DFT results

antipolar Pbca phase of HfO₂ with In substituted on 6.25% of the cation sites and 1.56% of the O sites vacant for charge compensation, clamped to the polar phase's (111) plane at +2% biaxial strain, in its own lowest orientation, one quasi-random Hf30In2O63 cell by r2SCAN+rVV10 -> effective coordination number of In 6.3, mean bond length around In 2.203 Å, effective coordination number of Hf 6.7, mean bond length around Hf 2.141 Å, effective coordination number of O 3.4, mean bond length around O 2.144 Å
perovskite BaTiO3 with 2 In for Ti and 1 O vacancy in 8 formula units, lowest arrangement found, stress-free, space group P1 by r2SCAN+rVV10 (remark: not checked against measurements) -> effective coordination number of In 5.9, largest deviation of In from its ideal lattice site 0.05 Å, mean bond distance around Ti 1.919 Å, shortest Ti bond length 1.835 Å, effective coordination number of Ti 4.9, largest deviation of Ti from its ideal lattice site 0.24 Å